Simulation summary

Q: What does r2SCAN+rVV10 give for bismuth(III) telluride (Bi2Te3) (space group R3m, No. 160) (at a temperature of 600 K)?
A: The wavenumber below which modes carry 50% of the heat in a polycrystal with 100 nm grains is 27 cm-1 and the wavenumber below which modes carry 90% of the heat in a polycrystal with 100 nm grains is 89 cm-1.

Q: What does DFT-r2SCAN give for Y3WO9B (space group P6_3, No. 173) (at a temperature of 300 K)?
A: The wavenumber below which modes carry 50% of the heat in a polycrystal with 100 nm grains is 63 cm-1 and the wavenumber below which modes carry 90% of the heat in a polycrystal with 100 nm grains is 254 cm-1.

Task: estimate the DFT-r2SCAN result for the yttrium manganese sulfide Y2MnS4 (space group Fd-3m, No. 227) (at a temperature of 300 K).
Answer: wavenumber below which modes carry 50% of the heat in a polycrystal with 100 nm grains 59 cm-1 and wavenumber below which modes carry 90% of the heat in a polycrystal with 100 nm grains 158 cm-1

Task: estimate the DFT-r2SCAN result for SnBe2GeP4 (space group I-4, No. 82) (at a temperature of 600 K).
Answer: wavenumber below which modes carry 50% of the heat in a polycrystal with 100 nm grains 84 cm-1 and wavenumber below which modes carry 90% of the heat in a polycrystal with 100 nm grains 229 cm-1

Task: estimate the DFT-r2SCAN result for GaInTeO6 (space group P-31c, No. 163) (at a temperature of 300 K).
Answer: wavenumber below which modes carry 50% of the heat in a polycrystal with 100 nm grains 97 cm-1 and wavenumber below which modes carry 90% of the heat in a polycrystal with 100 nm grains 239 cm-1

Task: estimate the DFT-r2SCAN result for MnIn4SnS8 (space group R3m) (at 300 K).
Answer: wavenumber below which modes carry 50% of the heat in a polycrystal with 100 nm grains 41 cm-1 and wavenumber below which modes carry 90% of the heat in a polycrystal with 100 nm grains 116 cm-1

Task: estimate the DFT-r2SCAN result for CuAg2SbS4 (space group I-42m, No. 121) (at a temperature of 300 K).
Answer: wavenumber below which modes carry 50% of the heat in a polycrystal with 100 nm grains 46 cm-1 and wavenumber below which modes carry 90% of the heat in a polycrystal with 100 nm grains 120 cm-1

Task: estimate the DFT-r2SCAN result for HfNa2Si2O7 (space group P-1, No. 2) (at a temperature of 300 K).
Answer: wavenumber below which modes carry 50% of the heat in a polycrystal with 100 nm grains 65 cm-1 and wavenumber below which modes carry 90% of the heat in a polycrystal with 100 nm grains 388 cm-1

Q: What does r2SCAN+rVV10 give for the tin oxide Sn5O6 (space group P2_1/c, No. 14) (at a temperature of 600 K)?
A: The wavenumber below which modes carry 50% of the heat in a polycrystal with 100 nm grains is 50 cm-1 and the wavenumber below which modes carry 90% of the heat in a polycrystal with 100 nm grains is 189 cm-1.

Task: estimate the r2SCAN+rVV10 result for Cd2HgSe2S (space group Cmc2_1, No. 36) (at a temperature of 300 K).
Answer: wavenumber below which modes carry 50% of the heat in a polycrystal with 100 nm grains 37 cm-1 and wavenumber below which modes carry 90% of the heat in a polycrystal with 100 nm grains 97 cm-1

Task: estimate the DFT-r2SCAN result for the chromium zirconium sulfide Cr2ZrS4 (space group C2/m, No. 12) (at a temperature of 300 K).
Answer: wavenumber below which modes carry 50% of the heat in a polycrystal with 100 nm grains 80 cm-1 and wavenumber below which modes carry 90% of the heat in a polycrystal with 100 nm grains 164 cm-1

Q: What does r2SCAN+U give for Sr3Mn2TiO9 (space group P-3m1) (at 300 K)?
A: The wavenumber below which modes carry 50% of the heat in a polycrystal with 100 nm grains is 151 cm-1 and the wavenumber below which modes carry 90% of the heat in a polycrystal with 100 nm grains is 370 cm-1.